| Crystal | Theory | Remark | Barrier height from the separately adsorbed reactants [eV] |
|---|---|---|---|
| the reaction SiBr* + H* → HBr* + Si* on Mo(321) | r2SCAN+rVV10//rev-vdW-DF2 | the same calculation in rev-vdW-DF2 missed its lab check; probably too high; only an estimate, as no saddle converged | 2.23 |
| reaction of adsorbed cyclo[CCHCH(O)CHCHCH] with adsorbed O to adsorbed cyclo[CCCH(O)CHCHCH] and OH on Ru(101̄5) | RPBE//rev-vdW-DF2 | - | 1.44 |
| the reaction C2H5* + O* → C2H4* + OH* on Rh(111) | rev-vdW-DF2 | this method missed its lab check | 1.05 |